DFT results

* interstitial H near the interfaces of the HfO2/SiO2 stack on Si(110), 1.2 Å into the Si from interface 1, the upper (110) face of Si against SiO2, bonded to 1 O at charge +1, bonded to 1 Si at charge -1: HSE06 (remark: one site in one model; a metastable level; its depth differs with its charge; this method missed its lab check) transition level above valence band of Si (0/-1) 0.77 eV, transition level below conduction band of Si (0/-1) 0.35 eV, transition level above valence band of amorphous SiO2 (0/-1) 4.31 eV, transition level below conduction band of amorphous SiO2 (0/-1) 3.16 eV, transition level above valence band of amorphous HfO2 (0/-1) 3.63 eV, transition level below conduction band of amorphous HfO2 (0/-1) 1.92 eV
* N substituting for Si near the interface between SiO2 and Si(001), 1.5 Å into the Si from interface 2, at a site bonded to 2 O + 2 Si: r²SCAN (remark: one site in one model; one charge is only metastable; a nearby site is lower; a lower state of another sort isn't counted; the same calculation in HSE06 missed its lab check) transition level above valence band of Si (-2/-3) 1.17 eV
* Si dangling bond (backed by two N and one O) with the Si replaced by P, near the Si2N2O/Si(001) interface, 3.4 Å into the amorphous Si2N2O from interface 2: HSE06 (remark: one site in one model; one charge is only metastable; this method missed its lab check) transition level above valence band of Si (+1/0) -0.57 eV, transition level above valence band of Si (0/-1) 2.48 eV